When the Ge–Mg complex (GeZr–MgZr) in monoclinic ZrO2 (charge -1, spin 1/2, about C1 symmetry, nucleus: Zr with 7 O at 2.01 to 2.33 Å, 2.16 Å from the atom with the most spin) is calculated with DD-PBE0 on HSE06 geometries (remark: this charge is never the stable one; the isotropic part lacks core polarization), the axial hyperfine parameter b of ⁹¹Zr (defined by A∥ = a + 2b) is -0.60 MHz.

When the C–F complex (CO–FO) in HfZrO4 (Pc) (polar orthorhombic phase, Hf and Zr in alternate (001) planes, charge 0, spin 1/2, on the O site with 1 Hf and 2 Zr at a mean 2.11 Å and the O site with 2 Hf and 2 Zr at a mean 2.19 Å, about C1 symmetry, nucleus: Zr with 6 O at 2.04 to 2.32 Å and 1 C at 2.22 Å, 2.22 Å from the atom with the most spin) is calculated with DD-PBE0 on HSE06 geometries (remark: this charge is never the stable one; the isotropic part lacks core polarization), the axial hyperfine parameter b of ⁹¹Zr (defined by A∥ = a + 2b) is -7.80 MHz.

When N on O's site next to Zr on La's site in hexagonal La2O3 (P-3m1) (charge +1, spin 1/2, on the O site with 6 La at a mean 2.73 Å, about C1 symmetry, nucleus: Zr with 5 O at 2.05 to 2.22 Å and 1 N at 2.34 Å, part of the defect, 2.34 Å from the atom with the most spin) is calculated with r2SCAN on HSE06 geometries (remark: this charge is never the stable one; the isotropic part lacks core polarization; in a test radical the isotropic part was over 25% off the all-electron value), the axial hyperfine parameter b of ⁹¹Zr (defined by A∥ = a + 2b) is -0.43 MHz.

When the Zr–Zr complex (ZrHf–ZrHf) in ferroelectric orthorhombic HfO2 (charge -1, spin 1/2, about C1 symmetry, nucleus: Zr with 7 O at 2.08 to 2.40 Å, part of the defect, 3.23 Å from the atom with the most spin) is calculated with PBEsol on HSE06 geometries (remark: hardly checked against measurements for such a metal; the electron may be partly the host's own; the orbital term is left out, and may be large; the isotropic part lacks core polarization), the axial hyperfine parameter b of ⁹¹Zr (defined by A∥ = a + 2b) is -9.01 MHz.

We ran DD-PBE0 on HSE06 geometries on the Li–Zr complex (LiGa–ZrGa) in β-Ga2O3 (C2/m) (charge 0, spin 1/2, on the Ga site with 4 O at a mean 1.84 Å and the Ga site with 6 O at a mean 2.00 Å, about C1 symmetry, nucleus: Zr with 6 O at 1.92 to 2.29 Å, part of the defect, 4.48 Å from the atom with the most spin) (remark: the isotropic part lacks core polarization) and found that its axial hyperfine parameter b of ⁹¹Zr (defined by A∥ = a + 2b) is -0.14 MHz.

We ran HSE on a N dopant on an O site (NO) in zircon (ZrSiO4) (charge +3, spin 1, about C1 symmetry, nucleus: Zr with 8 O at 2.02 to 2.71 Å, 3.68 Å from the atom with the most spin) (remark: this charge is never the stable one; a lower, rearranged state exists; the isotropic part lacks core polarization) and found that its axial hyperfine parameter b of ⁹¹Zr (defined by A∥ = a + 2b) is -0.58 MHz.